Simulation summary

Calculations on C5H5I3Zr in P21/m (at p = 1.5 GPa) with M06-2X yield a calculated band gap of 5.7 eV.